We ran HSE06 on a substitutional vanadium impurity at the aluminum site in alpha-alumina (space group R-3c, #167) (charge -1, spin 3/2, about C3 symmetry) and found that its total aluminum spin population is 0.05 electrons, its total oxygen spin population is 0.30 electrons and its total vanadium spin population is 2.65 electrons. When the Zn_Al–Be_Al complex in aluminum nitride (charge -1, spin 1/2, about Cs symmetry) is calculated with HSE06, the total aluminum spin population is 0.01 electrons, the total beryllium spin population is -0.01 electrons, the total nitrogen spin population is 0.95 electrons and the total zinc spin population is 0.05 electrons.